| Compound | Symmetry | System | Method | Result |
|---|---|---|---|---|
| monoclinic Br6 Pb2 V1 | C2/m, #12 | with the lattice vectors of VPb$_{2}$I$_{6}$ | DFT-HSE06 | largest local magnetic moment (spin contribution) 2.696 Bohr magnetons |
| rhombohedral Cd1 Mg1 Se1 Te1 | R3m, #160 | external pressure of 3 GPa | DFT-HSE06 | computed energy band gap 1.9 eV |